DFT results

LiMoOBr2F3 in No. 2 | rev-vdW-DF2 | ρ 3.67 g/cm^3 | energy relative to competing phases 47 meV per atom
Cu2BeO2 in I41/acd | DFT (r2SCAN) | ρ 4.60 g/cm^3 | energy relative to competing phases 166 meV per atom
BeSiN2 in No. 115 | DFT (r2SCAN) | ρ 3.27 g/cm^3 | energy relative to competing phases 9 meV per atom | cohesive energy per atom 5.90 eV per atom; vs measured: BeSiN2 (wurtzite, P63mc): density 3.24 g/cm³ (X-ray density)
Ba4Ga10Sn13 in I-43m | DFT (r2SCAN) | ρ 6.00 g/cm^3 | energy relative to competing phases -4 meV per atom | cohesive energy per atom 3.26 eV per atom | DOS at EF 0.48 per eV per atom
Hf4Ta3Mo4Os in No. 38 | DFT (r2SCAN) | ρ 13.73 g/cm^3 | energy relative to competing phases 19 meV per atom | cohesive energy per atom 6.90 eV per atom | DOS at EF 0.45 per eV per atom
BiNiO4 in No. 109 | r2SCAN+U | ρ 7.82 g/cm^3 | energy relative to competing phases 97 meV per atom
B5As4P in No. 82 | DFT (r2SCAN) | ρ 4.82 g/cm^3 | energy relative to competing phases 25 meV per atom | cohesive energy per atom 4.76 eV per atom
Pd2Ga2O7 in No. 12 | DFT (r2SCAN) | ρ 5.37 g/cm^3 | energy relative to competing phases 17 meV per atom | cohesive energy per atom 4.25 eV per atom
BaAgP in P63/mmc | r2SCAN+rVV10 | ρ 5.95 g/cm^3 | energy relative to competing phases -62 meV per atom | cohesive energy per atom 3.87 eV per atom
CuFe2S3 in Cmc21 | DFT (r2SCAN) | ρ 4.09 g/cm^3 | energy relative to competing phases 46 meV per atom | cohesive energy per atom 4.19 eV per atom; vs measured: CuFe2S3 (cubanite, Pnma): density 4.026 g/cm³ (X-ray density)
CaGeTe2 in No. 31 | r2SCAN+rVV10 | ρ 5.09 g/cm^3 | energy relative to competing phases 60 meV per atom | cohesive energy per atom 3.76 eV per atom
CaV2O6 in No. 12 | r2SCAN+U | ρ 3.10 g/cm^3 | energy relative to competing phases -11 meV per atom
LaBO3 in No. 63 | DFT (r2SCAN) | ρ 4.91 g/cm^3 | cohesive energy per atom 7.03 eV per atom; vs measured: LaBO3 (high-temperature monoclinic, P21/m): density 5.06 g/cm³ (directly measured density)
ZnAl3 in Pm-3m | DFT (r2SCAN) | ρ 3.87 g/cm^3 | energy relative to competing phases 41 meV per atom | cohesive energy per atom 3.02 eV per atom | DOS at EF 0.35 per eV per atom
Nb2AsSe in No. 187 | r2SCAN+rVV10 | ρ 8.02 g/cm^3 | energy relative to competing phases 78 meV per atom | cohesive energy per atom 5.61 eV per atom | DOS at EF 0.57 per eV per atom
LiIn2GeSb in No. 24 | r2SCAN+rVV10 | ρ 5.43 g/cm^3 | cohesive energy per atom 3.00 eV per atom | DOS at EF 0.001 per eV per atom
Pd2CuZn2Ga in No. 26 | DFT (r2SCAN) | ρ 9.63 g/cm^3 | energy relative to competing phases 33 meV per atom | cohesive energy per atom 3.40 eV per atom | DOS at EF 0.34 per eV per atom
As2Se5 in No. 40 | r2SCAN+rVV10 | ρ 4.42 g/cm^3 | energy relative to competing phases 36 meV per atom | cohesive energy per atom 2.87 eV per atom; vs measured: As2Se5 (amorphous, glass): density 4.53 g/cm³
CH2O2F2·HF in No. 4 | r2SCAN+rVV10 | ρ 2.17 g/cm^3 | energy relative to competing phases 87 meV per atom | cohesive energy per atom 4.06 eV per atom
ZnAlSbTe in No. 156 | r2SCAN+rVV10 | ρ 4.95 g/cm^3 | energy relative to competing phases 16 meV per atom | cohesive energy per atom 3.05 eV per atom
MnV5O12 in No. 38 | r2SCANh | ρ 4.80 g/cm^3 | energy relative to competing phases 28 meV per atom
Rh2O3(II) | DFT (r2SCAN) | ρ 8.31 g/cm^3 | energy relative to competing phases -33 meV per atom | cohesive energy per atom 4.77 eV per atom; vs measured: density 8.35 g/cm³ (high-pressure orthorhombic, X-ray density)
RbTiO(NO3)3 in No. 14 | r2SCAN+rVV10 | ρ 2.60 g/cm^3 | energy relative to competing phases 10 meV per atom | cohesive energy per atom 4.40 eV per atom
cubic perovskite BaPbO3 | DFT (r2SCAN) | ρ 8.23 g/cm^3 | energy relative to competing phases 20 meV per atom | cohesive energy per atom 4.54 eV per atom | DOS at EF 0.10 per eV per atom; vs measured: density 8.3 g/cm³ (perovskite)